First-principles data

compound, system, theory, remark, passivation reaction energy (negative if exothermic) exchanging atoms with trigonal Se and N2 molecules (Fermi level at mid-gap of Al0.25Ga0.75N) [eV]
"•N≡Si2Ga dangling bond with the N replaced by Se, near the interface of Si3N4 on polar-face Al0.25Ga0.75N", "1.4 Å inside a-Si3N4, from interface 1, the metal face (0001) of Al0.25Ga0.75N against Si3N4", HISS, one site in one model; not checked against measurements, -0.44